{"compound": "hexagonal La₂O₃", "space_group": "P3̄m1, trigonal", "system": "Mn in an interstitial position (Mnᵢ)", "method": "r2SCAN with HSE06 band edges", "remark": "a lower state may be missing", "E_ZPL (electron capture, initial charge +3) [eV]": 3.13, "lattice relaxation energy for electron capture by the +3 charge state [eV]": 1.74, "mean energy of the phonons coupled to electron capture by a center of charge +3 [meV]": 53, "lower limit of the Huang-Rhys parameter for electron capture at q = +3": 32.7, "classical barrier for electron capture by multiphonon emission at a center of charge +3 [eV]": 0.28, "FWHM at room temperature of the luminescence from electron capture by a centre of charge +3 [eV]": 0.81}
{"compound": "InAl3P4", "space_group": "P-43m", "system": "Sb on Al's site, an ordered alloy", "method": "r2SCAN with HSE06 band edges", "E_ZPL (electron capture, initial charge +2) [eV]": 1.33, "lattice relaxation energy for electron capture by the +2 charge state [eV]": 0.27, "mean energy of the phonons coupled to electron capture by a center of charge +2 [meV]": 40, "lower limit of the Huang-Rhys parameter for electron capture at q = +2": 6.8, "classical barrier for electron capture by multiphonon emission at a center of charge +2 [eV]": 1.04, "FWHM at room temperature of the luminescence from electron capture by a centre of charge +2 [eV]": 0.30}
{"compound": "Ga₃AlP₄", "space_group": "P4̄3m, cubic", "system": "B dopant on a P site (B(P)), chemically ordered alloy", "method": "DD-RSH-CAM", "E_ZPL (electron capture, initial charge -1) [eV]": 1.50, "lattice relaxation energy for electron capture by the -1 charge state [eV]": 0.26, "mean energy of the phonons coupled to electron capture by a center of charge -1 [meV]": 49, "lower limit of the Huang-Rhys parameter for electron capture at q = -1": 5.4, "classical barrier for electron capture by multiphonon emission at a center of charge -1 [eV]": 1.48, "luminescence peak if a centre of charge -1 captures an electron radiatively [eV]": 1.24}
{"compound": "Al₄Sb₃As", "space_group": "P4̄3m, cubic", "system": "Ti dopant on an Al site (Ti(Al)), chemically ordered alloy", "method": "r2SCAN+rVV10 with HSE06 band edges", "remark": "this method missed its lab check on levels", "E_ZPL (electron capture, initial charge +1) [eV]": 0.86}
{"compound": "luzonite Ga3AlAs4", "space_group": "P-43m", "system": "Ni on Al's site, an ordered alloy", "method": "HSE06 hybrid DFT", "remark": "a charge may not be stable; this method missed its lab check on levels", "no-phonon line energy for hole trapping by the defect in charge state -2 [eV]": 1.42, "relaxation energy E_rel (hole capture, initial charge -2) [eV]": 0.18, "average phonon energy ⟨ħω⟩ for hole trapping at a defect of charge -2 [meV]": 20, "lower limit on the Huang–Rhys factor for hole capture by a center of charge -2": 9.2, "classical hole capture barrier from the configuration coordinate diagram (initial charge -2) [eV]": 2.08, "emission peak energy for radiative hole capture in charge state -2 [eV]": 1.24}
{"compound": "zircon (ZrSiO₄)", "system": "Pt dopant on a Si site (Pt(Si))", "method": "HSE06 hybrid DFT", "E_ZPL (electron capture, initial charge 0) [eV]": 3.36, "lattice relaxation energy for electron capture by the 0 charge state [eV]": 1.63, "mean energy of the phonons coupled to electron capture by a center of charge 0 [meV]": 68, "lower limit of the Huang-Rhys parameter for electron capture at q = 0": 24.0, "classical barrier for electron capture by multiphonon emission at a center of charge 0 [eV]": 0.46, "luminescence peak if a centre of charge 0 captures an electron radiatively [eV]": 1.73}
{"compound": "HfZrO₄", "space_group": "Cmmm, orthorhombic", "system": "Rh dopant on a Hf site (Rh(Hf))", "method": "DD-RSH-CAM", "E_ZPL (electron capture, initial charge 0) [eV]": 4.33, "lattice relaxation energy for electron capture by the 0 charge state [eV]": 0.94, "mean energy of the phonons coupled to electron capture by a center of charge 0 [meV]": 82, "lower limit of the Huang-Rhys parameter for electron capture at q = 0": 11.4, "classical barrier for electron capture by multiphonon emission at a center of charge 0 [eV]": 3.08, "luminescence peak if a centre of charge 0 captures an electron radiatively [eV]": 3.39}
{"compound": "LiNbO3-type LiTaO₃", "system": "P dopant on a Ta site (P(Ta))", "method": "r2SCAN with HSE06 band edges", "E_ZPL (electron capture, initial charge +2) [eV]": 3.54}
{"compound": "2H-MoSe₂", "system": "Fe dopant on a Mo site (Fe(Mo))", "method": "DD-RSH-CAM", "remark": "this method missed its lab check on levels", "E_ZPL (electron capture, initial charge 0) [eV]": 0.78}
{"compound": "InAlP₂", "space_group": "P4̄m2, tetragonal", "system": "Sn dopant on a P site (Sn(P))", "method": "HSE06 hybrid DFT", "remark": "not checked against measurements", "E_ZPL (electron capture, initial charge 0) [eV]": 1.36, "lattice relaxation energy for electron capture by the 0 charge state [eV]": 0.27, "mean energy of the phonons coupled to electron capture by a center of charge 0 [meV]": 29, "lower limit of the Huang-Rhys parameter for electron capture at q = 0": 9.3, "classical barrier for electron capture by multiphonon emission at a center of charge 0 [eV]": 1.12, "luminescence peak if a centre of charge 0 captures an electron radiatively [eV]": 1.09}
{"compound": "MgZn7Se8", "space_group": "F-43m", "system": "interstitial Mn, an ordered alloy", "method": "HSE06 hybrid DFT", "remark": "a lower state may be missing; this method missed its lab check on levels", "no-phonon line energy for hole trapping by the defect in charge state +1 [eV]": 2.03, "relaxation energy E_rel (hole capture, initial charge +1) [eV]": 0.91, "average phonon energy ⟨ħω⟩ for hole trapping at a defect of charge +1 [meV]": 20, "lower limit on the Huang–Rhys factor for hole capture by a center of charge +1": 45.1, "classical hole capture barrier from the configuration coordinate diagram (initial charge +1) [eV]": 0.34, "emission peak energy for radiative hole capture in charge state +1 [eV]": 1.12}
{"compound": "ζ-Nb₂O₅", "system": "Co dopant on a Nb site (Co(Nb))", "method": "DD-RSH-CAM", "remark": "this method missed its lab check on levels", "E_ZPL (electron capture, initial charge -1) [eV]": 2.66, "lattice relaxation energy for electron capture by the -1 charge state [eV]": 1.29, "mean energy of the phonons coupled to electron capture by a center of charge -1 [meV]": 67, "lower limit of the Huang-Rhys parameter for electron capture at q = -1": 19.2, "classical barrier for electron capture by multiphonon emission at a center of charge -1 [eV]": 0.36, "luminescence peak if a centre of charge -1 captures an electron radiatively [eV]": 1.37}
{"compound": "MgZnSe₂", "space_group": "P4̄m2, tetragonal", "system": "Nb dopant on a Mg site (Nb(Mg)), chemically ordered alloy", "method": "HSE06 hybrid DFT", "E_ZPL (electron capture, initial charge +2) [eV]": 2.14, "lattice relaxation energy for electron capture by the +2 charge state [eV]": 0.40, "mean energy of the phonons coupled to electron capture by a center of charge +2 [meV]": 28, "lower limit of the Huang-Rhys parameter for electron capture at q = +2": 14.6, "classical barrier for electron capture by multiphonon emission at a center of charge +2 [eV]": 1.86, "luminescence peak if a centre of charge +2 captures an electron radiatively [eV]": 1.73}
{"compound": "rhombohedral LaAlO₃", "space_group": "R3̄c, rhombohedral", "system": "Ti dopant on a La site (Ti(La))", "method": "HSE06 hybrid DFT", "remark": "this method missed its lab check on levels", "E_ZPL (electron capture, initial charge +1) [eV]": 3.00, "lattice relaxation energy for electron capture by the +1 charge state [eV]": 1.32, "mean energy of the phonons coupled to electron capture by a center of charge +1 [meV]": 73, "lower limit of the Huang-Rhys parameter for electron capture at q = +1": 18.1, "classical barrier for electron capture by multiphonon emission at a center of charge +1 [eV]": 0.54, "luminescence peak if a centre of charge +1 captures an electron radiatively [eV]": 1.68}
{"compound": "HfSiO4", "space_group": "I41/amd", "system": "Cu on Si's site", "method": "HSE06 hybrid DFT", "remark": "this method missed its lab check on levels", "E_ZPL (electron capture, initial charge -1) [eV]": 4.39, "lattice relaxation energy for electron capture by the -1 charge state [eV]": 1.09, "mean energy of the phonons coupled to electron capture by a center of charge -1 [meV]": 84, "lower limit of the Huang-Rhys parameter for electron capture at q = -1": 12.9, "classical barrier for electron capture by multiphonon emission at a center of charge -1 [eV]": 2.51, "luminescence peak if a centre of charge -1 captures an electron radiatively [eV]": 3.30}
{"compound": "Al₂SbAs", "space_group": "P4̄m2, tetragonal", "system": "K dopant on an Al site (K(Al)), chemically ordered alloy", "method": "HSE06 hybrid DFT", "remark": "a charge may not be stable", "E_ZPL (electron capture, initial charge 0) [eV]": 0.78, "lattice relaxation energy for electron capture by the 0 charge state [eV]": 0.16, "mean energy of the phonons coupled to electron capture by a center of charge 0 [meV]": 27, "classical barrier for electron capture by multiphonon emission at a center of charge 0 [eV]": 0.62, "luminescence peak if a centre of charge 0 captures an electron radiatively [eV]": 0.63, "FWHM at room temperature of the luminescence from electron capture by a centre of charge 0 [eV]": 0.22}
{"compound": "CuAu-I GaAlAs₂", "system": "B in an interstitial position (Bᵢ), chemically ordered alloy", "method": "r2SCAN with HSE06 band edges", "remark": "a lower state may be missing; a charge may not be stable", "no-phonon line energy for hole trapping by the defect in charge state 0 [eV]": 1.13, "relaxation energy E_rel (hole capture, initial charge 0) [eV]": 0.68}
{"compound": "cubic Dy₂O₃", "system": "Ti in an interstitial position (Tiᵢ)", "method": "r2SCAN with HSE06 band edges", "remark": "a lower state may be missing; an unsure finite-size correction", "E_ZPL (electron capture, initial charge +4) [eV]": 2.87, "lattice relaxation energy for electron capture by the +4 charge state [eV]": 1.23, "FWHM at room temperature of the luminescence from electron capture by a centre of charge +4 [eV]": 0.74}
{"compound": "Al8SbAs7", "space_group": "F-43m", "system": "interstitial W, an ordered alloy", "method": "r2SCAN with HSE06 band edges", "remark": "a lower state may be missing", "no-phonon line energy for hole trapping by the defect in charge state 0 [eV]": 1.06, "relaxation energy E_rel (hole capture, initial charge 0) [eV]": 0.15, "average phonon energy ⟨ħω⟩ for hole trapping at a defect of charge 0 [meV]": 38, "lower limit on the Huang–Rhys factor for hole capture by a center of charge 0": 4.1, "classical hole capture barrier from the configuration coordinate diagram (initial charge 0) [eV]": 1.32, "emission FWHM at room temperature for hole capture in charge state 0 [eV]": 0.23}
{"compound": "cubic SrTiO₃", "space_group": "Pm3̄m, cubic", "system": "Mn dopant on a Sr site (Mn(Sr))", "method": "DD-RSH-CAM", "remark": "this method missed its lab check on levels", "E_ZPL (electron capture, initial charge +1) [eV]": 2.53, "lattice relaxation energy for electron capture by the +1 charge state [eV]": 2.03, "mean energy of the phonons coupled to electron capture by a center of charge +1 [meV]": 63, "lower limit of the Huang-Rhys parameter for electron capture at q = +1": 32.1, "classical barrier for electron capture by multiphonon emission at a center of charge +1 [eV]": 0.03}
{"compound": "trigonal LiNbO₃", "system": "Au dopant on a Li site (Au(Li))", "method": "r2SCAN with HSE06 band edges", "no-phonon line energy for hole trapping by the defect in charge state +1 [eV]": 2.61, "relaxation energy E_rel (hole capture, initial charge +1) [eV]": 1.19, "average phonon energy ⟨ħω⟩ for hole trapping at a defect of charge +1 [meV]": 52, "lower limit on the Huang–Rhys factor for hole capture by a center of charge +1": 22.9, "classical hole capture barrier from the configuration coordinate diagram (initial charge +1) [eV]": 0.42, "emission FWHM at room temperature for hole capture in charge state +1 [eV]": 0.67}
{"compound": "GaAlSb2", "space_group": "P-4m2", "system": "W on Al's site, an ordered alloy", "method": "r2SCAN+rVV10 with HSE06 band edges", "no-phonon line energy for hole trapping by the defect in charge state 0 [eV]": 0.65, "relaxation energy E_rel (hole capture, initial charge 0) [eV]": 0.05, "emission FWHM at room temperature for hole capture in charge state 0 [eV]": 0.12}
{"compound": "tetragonal PbTiO₃", "space_group": "P4mm, tetragonal", "system": "Br dopant on an O site (Br(O)), 1b site, CN = 1 (Ti), d_avg = 1.76 Å", "method": "HSE06 hybrid DFT", "remark": "this method missed its lab check on levels", "no-phonon line energy for hole trapping by the defect in charge state 0 [eV]": 2.40, "relaxation energy E_rel (hole capture, initial charge 0) [eV]": 0.88, "average phonon energy ⟨ħω⟩ for hole trapping at a defect of charge 0 [meV]": 83, "lower limit on the Huang–Rhys factor for hole capture by a center of charge 0": 10.6, "classical hole capture barrier from the configuration coordinate diagram (initial charge 0) [eV]": 0.65, "emission peak energy for radiative hole capture in charge state 0 [eV]": 1.52}
{"compound": "trigonal Te", "space_group": "P3121", "system": "interstitial Ru", "method": "HSE06 hybrid DFT", "remark": "an unsure finite-size correction; a lower state may be missing; a charge may not be stable; this method missed its lab check on levels", "no-phonon line energy for hole trapping by the defect in charge state 0 [eV]": 0.36, "relaxation energy E_rel (hole capture, initial charge 0) [eV]": 0.07, "emission peak energy for radiative hole capture in charge state 0 [eV]": 0.29, "emission FWHM at room temperature for hole capture in charge state 0 [eV]": 0.14}
{"compound": "α-GeTe", "system": "O dopant on a Te site (O(Te))", "method": "HSE06 hybrid DFT", "remark": "this method missed its lab check on levels", "E_ZPL (electron capture, initial charge -2) [eV]": 0.38, "lattice relaxation energy for electron capture by the -2 charge state [eV]": 0.45}
{"compound": "InAl3As4", "space_group": "P-43m", "system": "Pb on In's site, an ordered alloy", "method": "DD-RSH-CAM", "remark": "this method missed its lab check on levels", "no-phonon line energy for hole trapping by the defect in charge state 0 [eV]": 1.63, "relaxation energy E_rel (hole capture, initial charge 0) [eV]": 0.18, "average phonon energy ⟨ħω⟩ for hole trapping at a defect of charge 0 [meV]": 30, "lower limit on the Huang–Rhys factor for hole capture by a center of charge 0": 6.1, "classical hole capture barrier from the configuration coordinate diagram (initial charge 0) [eV]": 2.88, "emission peak energy for radiative hole capture in charge state 0 [eV]": 1.45}
{"compound": "ZnTe", "space_group": "F-43m", "system": "Ir on Zn's site", "method": "DD-RSH-CAM", "no-phonon line energy for hole trapping by the defect in charge state -1 [eV]": 1.55, "relaxation energy E_rel (hole capture, initial charge -1) [eV]": 0.38, "average phonon energy ⟨ħω⟩ for hole trapping at a defect of charge -1 [meV]": 14, "lower limit on the Huang–Rhys factor for hole capture by a center of charge -1": 27.6, "classical hole capture barrier from the configuration coordinate diagram (initial charge -1) [eV]": 0.90, "emission peak energy for radiative hole capture in charge state -1 [eV]": 1.17}
{"compound": "GaAl₃P₄", "space_group": "P4̄3m, cubic", "system": "Zr dopant on an Al site (Zr(Al)), chemically ordered alloy", "method": "DD-RSH-CAM", "remark": "this method missed its lab check on levels", "no-phonon line energy for hole trapping by the defect in charge state 0 [eV]": 1.72, "relaxation energy E_rel (hole capture, initial charge 0) [eV]": 0.12, "emission peak energy for radiative hole capture in charge state 0 [eV]": 1.59, "emission FWHM at room temperature for hole capture in charge state 0 [eV]": 0.19}
{"compound": "InAl7N8", "space_group": "Cm", "system": "Re on Al's site, an ordered alloy, on the 4b site with 4 N neighbours at a mean 1.90 Å", "method": "HSE06 hybrid DFT", "E_ZPL (electron capture, initial charge +2) [eV]": 2.33, "lattice relaxation energy for electron capture by the +2 charge state [eV]": 0.68, "mean energy of the phonons coupled to electron capture by a center of charge +2 [meV]": 84, "lower limit of the Huang-Rhys parameter for electron capture at q = +2": 8.1, "classical barrier for electron capture by multiphonon emission at a center of charge +2 [eV]": 1.00, "luminescence peak if a centre of charge +2 captures an electron radiatively [eV]": 1.65}
{"compound": "MgZnO2", "space_group": "Pmc21", "system": "Ru on Mg's site, an ordered alloy", "method": "HSE06 hybrid DFT", "no-phonon line energy for hole trapping by the defect in charge state 0 [eV]": 2.74, "relaxation energy E_rel (hole capture, initial charge 0) [eV]": 0.96, "average phonon energy ⟨ħω⟩ for hole trapping at a defect of charge 0 [meV]": 60, "lower limit on the Huang–Rhys factor for hole capture by a center of charge 0": 16.1, "classical hole capture barrier from the configuration coordinate diagram (initial charge 0) [eV]": 0.82, "emission peak energy for radiative hole capture in charge state 0 [eV]": 1.77}
{"compound": "MgZn₃Se₄", "space_group": "P4̄3m, cubic", "system": "C dopant on a Zn site (C(Zn)), chemically ordered alloy", "method": "r2SCAN with HSE06 band edges", "no-phonon line energy for hole trapping by the defect in charge state 0 [eV]": 1.38, "relaxation energy E_rel (hole capture, initial charge 0) [eV]": 0.56, "average phonon energy ⟨ħω⟩ for hole trapping at a defect of charge 0 [meV]": 19, "lower limit on the Huang–Rhys factor for hole capture by a center of charge 0": 30.1, "classical hole capture barrier from the configuration coordinate diagram (initial charge 0) [eV]": 0.29, "emission FWHM at room temperature for hole capture in charge state 0 [eV]": 0.41}
{"compound": "Aurivillius-phase SrBi2Ta2O9", "space_group": "Cmc21, No. 36", "system": "Ir-for-Bi substitution", "method": "HSE06 hybrid DFT", "E_ZPL (electron capture, initial charge +1) [eV]": 1.92, "lattice relaxation energy for electron capture by the +1 charge state [eV]": 0.85, "mean energy of the phonons coupled to electron capture by a center of charge +1 [meV]": 72, "lower limit of the Huang-Rhys parameter for electron capture at q = +1": 11.8, "classical barrier for electron capture by multiphonon emission at a center of charge +1 [eV]": 0.33, "luminescence peak if a centre of charge +1 captures an electron radiatively [eV]": 1.07}